| Formula | Symmetry | System | Theory | Remark | Result |
|---|---|---|---|---|---|
| tetragonal AlIr2Ti | P4/mmm | - | GGA-PBE | - | density 13.12 g/cm³; mean distance to the nearest neighbour 2.678 Å; lattice constant a 4.128 Å; lattice constant c 3.412 Å; mean distance from the Ir site to its 8 nearest neighbours 2.678 Å |
| K2CuSb | Cmcm | - | WC | - | theoretical smallest direct gap 1.245 eV |
| orthorhombic ordered NiGe0.25Si0.75 | Amm2 | (001) biaxial strain, ε = +1.5% | r²SCAN | - | volume 12.0 Å³ per atom |
| tetragonal Al2GaInN4 | I-4 | +2.4% [100] uniaxial strain | LDA | without LO-TO splitting | top optical phonon 714 cm⁻¹ |
| orthorhombic NbHfN2 | Imma | under 5 GPa | GGA-PBEsol | - | longest distance from Nb to its first shell of neighbours 2.225 Å; change in volume -1.539 % |
| orthorhombic Ga5P2Bi3 | Imm2 | -4.5% biaxial (100) strain at constant perpendicular cell length | PET-OMAD-S (machine-learned potential) | - | energy relative to the unstrained cell 43.81 meV/atom; mean in-plane stress, positive in tension -6.491 GPa |
| monoclinic Mn5LaSr4O15 | C2/m | - | r²SCAN | - | largest spin moment on one atom 3.060 μB |
| cubic lead zirconium oxide | Pm-3m | - | GGA-PBE | - | Poisson's ratio (Hill average) 0.285; longitudinal speed of sound in a polycrystal 5.758 km/s; transverse speed of sound in a polycrystal 3.158 km/s; elastic Debye temperature 429.1 K |